DFT results

Task: estimate the DFT (r2SCAN) result for europium manganese cobalt germanide (EuMnCoGe2) in #119.
Answer: ΔEf -0.5 eV/atom

Q: What does r2SCAN+U shifted to the HSE06 gap give for CaAgCrF6 in P-31c?
A: The lowest photon energy with direct absorption coefficient α_dir ≥ 1 μm⁻¹ is 5.19 eV, the calculated absorption threshold measured from the band-gap energy is 0.18 eV, the lowest photon energy with direct absorption coefficient α_dir ≥ 10 μm⁻¹ is 5.34 eV, the direct contribution to the absorption coefficient at 589 nm is 0.00 per μm and the theoretical maximum power conversion efficiency of a 0.5 μm thick solar cell from direct absorption is 0.0 %.

Task: estimate the hybrid DFT (HSE06) result for Ag3InBr2Cl6 in C2/m.
Answer: calculated E_gap 0.5 eV

Q: What does r2SCAN shifted to the HSE06 gap give for Ba5Si2N6 in #19?
A: The n (E ∥ a, λ = 589 nm) is 2.55, the b-axis refractive index at 589 nm is 2.49 and the real part of the refractive index for E ∥ c at 589 nm is 2.60.

Q: What does r2SCAN+U give for KVOF3 in #12?
A: The magnitude of e²qQ/h at the O site is 1.39 MHz and the highest-frequency O NQR line is 0.387 MHz.

Task: estimate the DFT (r2SCAN) result for Rh3Al in I4/mmm.
Answer: unscreened Drude ħω_p 3.27 eV, smallest eigenvalue of the unscreened plasma frequency tensor 3.17 eV, lowest plasmon energy 22.19 eV, LSPR quality factor −ε′/ε″ (λ = 633 nm) 0.26, solar absorptivity of the opaque material 33 % and T_lum (film thickness 10 nm) 14 %

Task: estimate the DFT (r2SCAN) result for gold selenide (AuSe2) in #28.
Answer: Se–Se nearest-neighbor distance 2.42 angstrom and NN Au–Se separation 2.47 angstrom

Q: What does r2SCAN+U give for chromium vanadium oxide (CrV2O4) in #88?
A: The valence-band effective DOS at 300 K is 4.3e+20 cm⁻³ and the VB1–VB2 splitting in the spin channel of the VBM is 0.00 eV.

Task: estimate the DFT (r2SCAN) result for titanium molybdenum carbide (Ti2Mo2C3) in #12.
Answer: electronic density of states at the Fermi level N(EF) 0.45 per eV per atom

Q: What does DFT (r2SCAN) give for potassium cerium neptunium nitride (K3Ce2NpN6) in #12?
A: The electron effective mass at 4° from the normal to the ab plane is 19 m_e and the electron effective mass me* at 4° from a is 43 m_e.

Q: What does r2SCAN+rVV10 give for Ba2Sr3Bi3 intermetallic in #193?
A: The magnitude of e²qQ/h at the Sr site is 41.0 MHz, the highest-frequency Sr NQR line is 6.72 MHz, the electric field gradient Vzz at Bi is 15.6 ×10²¹ V/m², the ηQ(Bi) is 0.95, the magnitude of e²qQ/h at the Bi site is 159 MHz and the highest-frequency Bi NQR line is 24.5 MHz.

Task: estimate the DFT (r2SCAN) result for lanthanum yttrium zinc oxide (La2YZnO) in #123.
Answer: avg. Bader charge (La) 1.00 e, avg. Bader charge (Y) 1.17 e, avg. Bader charge (Zn) -1.64 e and avg. Bader charge (O) -1.53 e

Task: estimate the DFT (r2SCAN) result for cubic double perovskite Sr2YIrO6.
Answer: magnetic moment per atom 0.2 μ_B/atom

Q: What does DFT (r2SCAN) give for zirconium nickel arsenide (Zr6NiAs2) in #189?
A: The arsenic 4p occupation number per atom is 3.8 and the normalized first moment of the occupied As 4p projected density of states about EF is -3.80 eV.

Task: estimate the r2SCAN+rVV10 result for C4H4CoN2O6V2 in #15.
Answer: ⟨μ_spin(Co)⟩ including induced moments 3 Bohr magnetons

Task: estimate the DFT (r2SCAN) result for manganese scandium hafnium nitride (MnSc3Hf3N8) in #166.
Answer: calculated E_gap 0.0 eV